Calculated properties

| crystal | space group | system | method | remark | result |
|---|---|---|---|---|---|
| Na2O | Fm-3m | electrons | HSE06 with spin–orbit coupling | - | absolute Seebeck coefficient S(T = 600 K) at doping level N = 1e+18 cm⁻³ -458 uV/K; absolute Seebeck coefficient S(T = 600 K) at doping level N = 1e+19 cm⁻³ -264 uV/K; absolute Seebeck coefficient S(T = 600 K) at doping level N = 1e+20 cm⁻³ -100 uV/K |
| HfMoP | P-62m | - | r2SCAN | - | temperature coefficient of resistivity at 300 K 0.38 % per K; electrical resistivity at 77 K 5.6 uOhm cm; 300 K resistivity of a 8 nm line along the most conductive of the three axes 44 uOhm cm; current-weighted electron mean free path at 300 K 6.8 nm; Drude lifetime τD at T = 300 K 16 fs; electronic thermal conductivity from the Wiedemann–Franz law at 300 K 17 W/m-K |
| Cs2Ag2ZrTe4 | C222 | - | r2SCAN and r2SCAN+rVV10 | signs depend on the cell's orientation | r41 -0.94 pm/V; r52 -0.88 pm/V; r63 -0.48 pm/V |
| chalcopyrite cadmium germanium diarsenide | I-42d | negative charge carriers (e⁻) | r2SCAN with spin–orbit coupling | The undoped crystal's own electrons and holes change the coefficient by 10 μV/K or more up to 10¹⁸ per cm³ at 600 K and up to 10¹⁸ at 900 K, and the second set's often at heavier doping and lower temperature too. Those values hang on the gap, and on giving electrons and holes the same relaxation time. r2SCAN usually makes a gap too narrow. HSE06 gives these bands a gap of 0.52 eV | maximum PF/τ at 300 K 0.52 ×10¹⁰ W/(m K² s); maximum PF/τ at 600 K 1.6 ×10¹⁰ W/(m K² s); maximum PF/τ at 900 K 5.1 ×10¹⁰ W/(m K² s) |
| rocksalt scandium monosulphide | - | - | r2SCAN | - | superconducting Tc for a Coulomb pseudopotential of 0.10 10 K; superconducting Tc for a Coulomb pseudopotential of 0.16 6.7 K |
| β-aluminum trifluoride | - | negative charge carriers (e⁻) | HSE06 with spin–orbit coupling | - | absolute Seebeck coefficient S(T = 600 K) at doping level N = 1e+18 cm⁻³ -513 uV/K; absolute Seebeck coefficient S(T = 600 K) at doping level N = 1e+19 cm⁻³ -317 uV/K; absolute Seebeck coefficient S(T = 600 K) at doping level N = 1e+20 cm⁻³ -138 uV/K |
| Sr5Ca3Te8 | R-3m | - | r2SCAN+rVV10 | - | specific heat cv at 298 K 0.246 kJ/(kg K) |
| ZnIn2Se3S | P1 | absolute temperature 600 K | r2SCAN+rVV10 | - | a-axis phonon thermal conductivity κph 2.3 W/m-K; lattice thermal conductivity κl in the b direction 2.4 W/m-K; κL,c 2.6 W/m-K |